Computed values

Compound, Symmetry, System, Functional, Remark, Surface energy [J/m²], experimental value
(100) Al3As2P surface, I-4m2, 8.0 Å slab, PET-OMAD-S (machine-learned potential), -, 0.84, -
HfIrSi2, Pmn21, "(100) surface, 6.1 Å film", PET-OMat-S (machine-learned potential), -, 1.36, -
(11-20) C2HfSi surface, R3m, 6.6 Å slab, RPBE, doubtful: it includes the strain energy of another functional's geometry, 1.30, -
(111) Al surface, -, 16.3 Å slab, MEAM (force field), -, 0.63, Al (Fm-3m): mean surface energy = 0.98 J/m² (solid-vapor surface)